Calculations on Sc2WO6 (P212121, #19) with DD-r2SCANH with spin-orbit coupling yield a calculated bandgap of 5.15 eV.
With HSE, we obtain for Ga2SnCl8 (C2/m, #12) a calculated bandgap of 4.34 eV.
With HSE, we obtain for rubidium tetrahydridoborate (F-43m, #216) a calculated bandgap of 7.09 eV.
With HSE, we obtain for potassium tetraiodopalladate(II) (P4/mmm, #123) a calculated bandgap of 1.57 eV.
Calculations on ordered Sr0.5Ca0.5TeO3 (P21/c, #14) with DD-r2SCANH with spin-orbit coupling yield a calculated bandgap of 5.88 eV.
With r2SCAN+rVV10, we obtain for LiCu2VS4 (P-42m) a calculated bandgap of 1.11 eV.
With evGW0, we obtain for LiSbP2Se6 (R-3) a calculated bandgap of 2.36 eV.
With HSE, we obtain for CsGa2F7 (P4/mmm) a calculated bandgap of 7.33 eV.
With HSE, we obtain for PtSnS (Pca21, #29) a calculated bandgap of 1.04 eV.
With HSE, we obtain for Cs2PbO3 (Cmcm) a calculated bandgap of 2.92 eV.
Calculations on Sr4Bi2O (I4/mmm, #139) with HSE yield a calculated bandgap of 1.42 eV.
With DD-r2SCANH with spin-orbit coupling, we obtain for CuAlSn2P4 (I-42m, #121) a calculated bandgap of 1.05 eV.
Calculations on Nd2TiO2Se3 (Cmcm, #63) with HSE (remark: 4f levels left out) yield a calculated bandgap of 0.83 eV.
With r²SCAN, we obtain for Ge4Ir2S5 (Cmc21, #36) a calculated bandgap of 1.79 eV.
Calculations on SrMgH4 (Cmc21, #36) with r2SCAN+rVV10 yield a calculated bandgap of 3.12 eV.
Calculations on Ba2TaO4 (I4/mmm) with r²SCAN yield a calculated bandgap of 0.00 eV.